1. thermal ALD process for TaSi₂ with Ta(CH₃O)₅ as the first precursor and SiH₂I₂ as the second reactant on Si-terminated TaSi₂(10-12), doses: 10 Pa for 2 s then 100 Pa for 10 s, with 5 s purges: a mean-field microkinetic model on RPBE//rev-vdW-DF2 (worse than guessing on published processes) (remark: this model missed its lab check; growth from the precursor alone may be false; the model has no sink for the precursor's carbon, so any that stays limits growth; saturation is unsure, as dense layers rebuild the surface; no growth of TaSi2; that may be false, as this functional puts deposition too far uphill) net growth per cycle (GPC) of Si at 100 °C 0.00 atoms/nm², net growth per cycle (GPC) of Ta at 100 °C 0.00 atoms/nm², net growth per cycle (GPC) of Si at 200 °C 0.00 atoms/nm², net growth per cycle (GPC) of Ta at 200 °C 0.00 atoms/nm², net growth per cycle (GPC) of Si at 300 °C 0.00 atoms/nm², net growth per cycle (GPC) of Ta at 300 °C 0.00 atoms/nm²
2. thermal ALD of TiSi2 on Si-terminated C54-TiSi2(111) from Ti(N(CH3)2)4, then Si2Cl6, then H2, doses: 10 Pa for 2 s then 100 Pa for 10 s then 100 Pa for 10 s, with 5 s purges: a mean-field microkinetic model on optB88-vdW//rev-vdW-DF2 (worse than guessing on published processes) (remark: this model missed its lab check; growth from the precursor alone may be false; the model has no sink for the precursor's carbon, so any that stays limits growth; saturation is unsure, as dense layers rebuild the surface; no growth of TiSi2, with solid C favoured; that may be false, as this functional puts deposition too far uphill; not yet steady) net growth per cycle (GPC) of Si at 100 °C 0.00 atoms/nm², net growth per cycle (GPC) of Ti at 100 °C 0.00 atoms/nm²
3. thermal atomic layer deposition of WSi₂ from W(CO)₆ followed by Si₂H₆ on the Si-terminated (112) surface of tetragonal WSi₂, doses: 10 Pa for 2 s then 100 Pa for 10 s, with 5 s purges: a mean-field microkinetic model on rev-vdW-DF2 (worse than guessing on published processes) (remark: this model missed its lab check; growth from the precursor alone may be false; the model has no sink for the precursor's carbon, so any that stays limits growth; saturation is unsure, as dense layers rebuild the surface; unlimited, CVD-like growth from an endless supply of gas, with solid SiC favoured) net growth per cycle (GPC) of Si at 300 °C 6.7 atoms/nm², net growth per cycle (GPC) of W at 300 °C 3.4 atoms/nm²